At the r²SCAN+D4 level, orthorhombic ordered Ge0.5Si0.5H3Br (Pmc2_1) shows a calculated band gap Eg of 4.87 eV.
At the DFT-r2SCAN level, orthorhombic Fe1 K2 Na1 O2 (Ama2) shows a calculated band gap Eg of 1.62 eV.
According to GW (G0W0 from r²SCAN), orthorhombic Ca3 In1 P3 (Pnma) has a calculated band gap Eg of 2.02 eV.
At the r²SCANh level, triclinic Cr1 F5 Sc1 (P-1) shows a calculated band gap Eg of 3.97 eV.